Computed values

rev-vdW-DF2 gives hydrogen loss from adsorbed C₂H₅ (C₂H₅* → CH₃CH* + H*) on the Ni/Si-terminated NiSi(010) slab with bulk axes b < a < c (remark: not checked against measurements) a reaction energy with each species adsorbed separately of -0.06 eV.
scalar-relativistic r2SCAN gives the bromine–thallium neutral-atom pair in isolation (minimum-energy electronic state among those found) a highest occupied orbital eigenvalue εH at 0.8 Å of -2.55 eV, a highest occupied orbital eigenvalue εH at 0.9 Å of -2.86 eV, a highest occupied orbital eigenvalue εH at 1 Å of -3.15 eV, a highest occupied orbital eigenvalue εH at 1.1 Å of -3.43 eV, a highest occupied orbital eigenvalue εH at 1.2 Å of -3.66 eV and a highest occupied orbital eigenvalue εH at 1.3 Å of -3.87 eV.
ωB97M-V//ωB97X-D3(BJ) predicts that the gas-phase dissociation SiEt2⁻ → SiEt + C2H5⁻ (remark: not checked against measurements) has a dissociation energy (T = 0 K) of 3.71 eV.
DFT-r2SCAN predicts that a Ga atom (bonded to 4 O; 2.72 Å from the defect) at interstitial H (charge -1; as a hydroxyl; nearest metals Ga at 2.5 Å, Ga at 2.5 Å, Ga at 2.7 Å, Ga at 3.0 Å and Ga at 3.1 Å) in amorphous InGaO_x (In/Ga = 1/5) (remark: such values missed their lab check; a learned potential made the glass; metals trap two of the electrons, and in HSE06 such forms are almost never as stable as charge +1; includes a lasting rearrangement of the glass) has a ⁷¹Ga NMR quadrupolar coupling parameter C_Q of 20.4 MHz and an electric field gradient asymmetry parameter of 0.47.
r2SCAN-D4//ωB97X-D3(BJ) predicts that the gas-phase dissociation CoI(CO) → CoI + CO (remark: not checked against measurements) has a bond dissociation energy D_0 of 2.27 eV.
PBE0-D3(BJ) gives gaseous YCl2I a μ of 0.09 D, an energy of the highest occupied molecular orbital of -7.92 eV, a calculated frontier orbital energy gap of 5.05 eV, an E_ZPVE of 6.7 kJ/mol, an entropy at 298 K and standard pressure of 366 J/(mol K) and a harmonic frequency of the strongest IR band of 385 cm-1.
LAK on r2SCAN geometries gives an O atom (bonded to 3 In and 1 Zn; to 3 In without the defect; 2.53 Å from the defect) at interstitial H (charge -1; as H on metal; nearest metals In at 2.0 Å, In at 2.1 Å, In at 2.3 Å, Zn at 2.8 Å and Ga at 3.4 Å) in non-crystalline In–Ga–Zn oxide with [In]:[Ga]:[Zn] = 5:1:3 (remark: such values missed their lab check; a learned potential made the glass; usually not the lowest form at this charge; the sign means little, as η is near 1) a C_Q(¹⁷O) of 3.13 MHz.
r2SCAN+rVV10 gives a single Cu adatom on one layer of pseudomorphic Mo on W(110) (remark: this method missed its lab check on metal adatoms; the added element's arrangement is assumed) a ΔE_ads from the free atom (negative = exothermic) of -3.717 eV.
DFT-HSE06 predicts that Sc₃Cu₄Ge₄ in Immm (r2SCAN-optimized geometry with lattice parameters a < b < c) has a ρλ along the a axis at constant λ of 22.4 ×10⁻¹⁶ Ω m², a b-axis ρ₀λ figure of merit in the constant-mean-free-path approximation of 28.4 ×10⁻¹⁶ Ω m², a resistivity–mean free path product for transport along c, constant-λ approximation of 49.4 ×10⁻¹⁶ Ω m² and a ρλ product (constant mean free path, from the direction-averaged conductivity) of 30.0 ×10⁻¹⁶ Ω m².
r2SCAN+rVV10 predicts that Pca2_1 ZrO₂:(La,Ti) with 6.25% La and 3.12% Ti on the cation sublattice and 1.56% charge-compensating V_O on the O sublattice (at zero stress, single quasirandom Zr₂₉La₂TiO₆₃ supercell without domain walls, tensor axes: 1 long axis, 3 along P (P = 0 in fluorite)) (remark: not checked against measurements) has an elastic tensor component C44 of 79 GPa, an elastic tensor component C55 of 70 GPa and an elastic tensor component C66 of 103 GPa.
detailed balance with unit sticking on r2SCAN+rVV10//rev-vdW-DF2 gives cyclo[CH(SiI₃)CHCHCHCH]* on Si-terminated tetragonal MoSi₂(112) (remark: the same calculation in rev-vdW-DF2 missed its lab check on binding energies) a log10 k_des (s⁻¹) at 200 °C of -3.3, a log10 k_des (s⁻¹) at 300 °C of 0.8 and a log10 k_des (s⁻¹) at 400 °C of 3.6.
ωB97M-V//r2SCAN+rVV10 predicts that the reaction Al* + 3 F* + 2 NH3(g) → AlF3(NH3)2(g) at the added Al atom (originally bonded to 5 F) on α-AlF₃(011̄2) carrying one AlF₃ adspecies (surface area of 1.92 nm² per cell) (remark: not checked against measurements) has an energy of the overall reaction per atom removed of 0.60 eV.
r2SCAN + Boltzmann transport with a constant mean free path gives LuPdGa in Pnma (r2SCAN cell and atomic positions, with c > a > b) (remark: not checked against measurements) a relative resistivity change in a transverse magnetic field (orbital effect, averaged over three axes, B times mean free path of 100 T nm) of 2.4 %, a relative resistivity change in a transverse magnetic field (orbital effect, averaged over three axes, B times mean free path of 1000 T nm) of 51 %, an orbital magnetoresistance with field parallel to current (average of three axes, B times mean free path = 100 T nm) of 1.2 % and an orbital magnetoresistance with field parallel to current (average of three axes, B times mean free path = 1000 T nm) of 20 %.
PBEsol on rescaled r2SCAN geometries gives S bound to the Ni vacancy in nickel monoaluminide in Pm3̄m (S coordination: 8 Al + 6 Ni, incl. E_f of the Ni vacancy, μ_S from S₂(g), μ_Ni from elemental Ni) (remark: not checked against measurements) an E_sol (no ZPE) of 1.46 eV and an energy of dissolution (r2SCAN ZPVE included) of 1.46 eV.
DFT-r2SCAN predicts that an O atom (of a hydroxyl; neighbours Zn at 2.00 Å (which has 4 O), In at 2.10 Å (5 O), Zn at 2.47 Å (4 O); H at 0.978 Å; 0.98 Å from the defect) at interstitial H (charge -1; as a hydroxyl; nearest metals In at 2.4 Å, In at 2.5 Å, Ga at 2.6 Å, Zn at 2.7 Å and Zn at 2.8 Å) in non-crystalline In–Ga–Zn oxide with [In]:[Ga]:[Zn] = 3:1:2 (remark: such values missed their lab check; a learned potential made the glass; metals trap two of the electrons, and in HSE06 such forms are almost never as stable as charge +1) has a C_Q(¹⁷O) of -5.22 MHz and an electric field gradient asymmetry parameter of 0.87.
r2SCAN+rVV10 gives NH₂/NH₃-terminated AlN(0001) (3:1, one ligand on every top Al) after NH₂-to-Br exchange at 6.0 sites/nm² (surface area of 1.00 nm² per cell) (remark: a rebuilt layer, which a real surface needn't reach; the polar slab has an unscreened field) a Bader charge before modification (mean), lifted surface Al bonded to 1 added Br of 2.50 e and a post-modification mean Bader charge, lifted surface Al bonded to 1 added Br of 2.49 e.
DFT-HSE06 gives Ca/Si co-substituted wurtzite Al₀.₇₅Sc₀.₂₅N with cation-site fractions of 4.17% Ca and 4.17% Si (zero stress, one Al₃₂Sc₁₂Si₂Ca₂N₄₈ special quasirandom structure (SQS), single-domain) (remark: not checked against measurements) an e33 piezoelectric coefficient of 2.18 C/m2, an e31 piezoelectric coefficient of -0.68 C/m2, an e15 piezoelectric coefficient of -0.30 C/m2 and a piezoelectric stress constant e31,f of a clamped thin film of -1.81 C/m2.
r2SCAN+rVV10 predicts that a top Ga atom (originally bonded to 3 O) carrying 2 CH3COO (the surface has 2 H on its O atoms) on bare β-Ga2O3(010) (1.37 nm² cell) (remark: a state may be metastable; the surface is metastable, as it has a lower form) has a QTAIM charge of the Ga atom of 1.97 e, an overall QTAIM (Bader) charge of the ligands of -1.33 e, an outward relaxation of the Ga atom of 0.32 angstrom, a shortest bond length between the Ga atom and the surface of 1.80 angstrom and a number of remaining Ga–surface bonds of 2.
detailed balance with unit sticking on optB88-vdW//rev-vdW-DF2 predicts that HCOOH_ads on molybdenum (111) (remark: the same calculation in rev-vdW-DF2 missed its lab check on binding energies) has a log10 k_des (s⁻¹) at 200 °C of -1.5, a log10 k_des (s⁻¹) at 300 °C of 1.7 and a log10 k_des (s⁻¹) at 400 °C of 3.9.
DFT (LDA) gives P42/nmc-phase HfO₂ whose cation sites are 6.25% Gd and whose O sites are 1.56% vacant, the vacancies compensating the dopant (film constrained in plane to the (111) net of the polar phase, biaxially strained by -3%, own lowest-energy orientation, alloy modeled by one Hf₃₀Gd₂O₆₃ SQS) (remark: the same calculation in r2SCAN+rVV10 missed its lab check; the tetragonal cell is distorted, and is tetragonal only on average) an orientationally averaged static dielectric constant, clamped cell of 23.7, a static εzz at fixed strain, z along the film normal and the fourfold axis at about 55° to z of 25.4, a lowest eigenvalue of the clamped static dielectric tensor of 16.8, an intermediate principal clamped static permittivity ε^S of 25.0 and a maximum principal value of the clamped static dielectric tensor (constant strain) of 29.3.
ωB97X-D3(BJ) predicts that gaseous AlBrI2 (name: bromodiiodoaluminium) has an Al–Br separation of 2.226 angstrom, a central atom–ligand distance d(Al–I) of 2.423 angstrom, a narrowest Br–Al–I angle of 119 deg, a largest bromine–aluminum–iodine bond angle of 120 deg and a θ(I–Al–I) of 121 deg.
optB88-vdW//rev-vdW-DF2 gives CO-precovered Ru(0001) (5.9 CO per nm²) with adsorbed PF₃ (in-plane cell area 1.02 nm²) (remark: the same calculation in rev-vdW-DF2 missed its lab check on clean surfaces) a chemisorption or physisorption energy (negative if bound) of -1.76 eV and a coverage-induced change in adsorption energy from the clean surface (positive if weaker) of 0.04 eV.
DFT-r2SCAN predicts that a C_O center in α-quartz silica (defect charge of -2) has a net atomic charge from Bader analysis for one Si atom 0.2 Å from the center of the defect of 3.11 e, an average net Bader charge of 2 oxygen atoms at a distance of 1.7 Å from the defect centre of -1.62 e, a net atomic charge from Bader analysis for one O atom 1.8 Å from the center of the defect of -1.62 e, a net atomic charge from Bader analysis for one Si atom 2.8 Å from the center of the defect of 3.21 e, an average net Bader charge of 2 silicon atoms at a distance of 2.9 Å from the defect centre of 3.10 e and a net atomic charge from Bader analysis for one O atom 3.2 Å from the center of the defect of -1.63 e.
r2SCAN on HSE06 geometries predicts that a Cᵢ center in silicon-I (charge -1, spin 1/2, about Cs symmetry, nucleus: Si with 1 C at 1.80 Å and 3 Si at 2.33 to 2.44 Å, 3.02 Å from the atom with the most spin) has a spin-up minus spin-down electron count in the atom's Voronoi cell of 0.017 electrons.